First-principles data

Task: estimate the ωB97M-V/SMD//B3LYP-D4 with 12 explicit outer waters result for [Ti(C6H4O2)2(OH)(H2O)]⁻ dissolved in water (octahedral, singlet, ligand bound by 4 phenolic O; ligand, in any protonation state: catecholate).
Answer: sum of IAO charges on the outer-shell water molecules -0.17 e